DFT results

Q: What does B2GP-PLYP-D3(BJ)//ωB97X-D3(BJ) give for the gas-phase dissociative ionization e⁻ + AlMe(acac) → AlMe⁺ + acac + 2 e⁻ (acac: acetylacetonato) (remark: not checked against measurements)?
A: The reaction threshold energy from thermochemistry at 0 K is 11.85 eV.

Task: estimate the B2GP-PLYP-D3(BJ)//ωB97X-D3(BJ) result for the gas-phase DEA channel Mo(C2H4)(CO)2 + e⁻ → Mo(C2H4)(CO)⁻ + CO (remark: not checked against measurements; a ground state's spin is unsure).
Answer: reaction threshold energy from thermochemistry at 0 K 1.46 eV

Task: estimate the B2GP-PLYP-D3(BJ)//ωB97X-D3(BJ) result for the gas-phase dissociative electron attachment e⁻ + InMe2(CH2SiMe3) → InMe2⁻ + CH2SiMe3 (remark: not checked against measurements).
Answer: reaction threshold energy from thermochemistry at 0 K 1.55 eV

Task: estimate the r²SCAN-D4//ωB97X-D3(BJ) result for the gas-phase dissociative electron attachment e⁻ + CHF=CF → CHF + CF⁻ (parent molecule: 1,2-difluorovinyl radical) (remark: not checked against measurements).
Answer: reaction threshold energy from thermochemistry at 0 K 4.07 eV